Computed values

Pt2 Se6 Sn1 (C2/m, #12), two-dimensional (2D) nanosheet, 2 layers by PBE+D3(BJ) -> IP 5.3 eV
monoclinic KO₃Cl (0 1 0) surface (P2₁/m, #11), 11.2 Å film by DFT (LDA) -> IP 6.9 eV
Ga2AlN3 (Immm), (010) surface, 6.2 Å film by DFT-PBEsol -> IP 4.6 eV
Ga1 In3 S1 Se3 (Pm, #6), two-dimensional (2D) nanosheet, 2 layers by DFT (LDA) -> IP 5.7 eV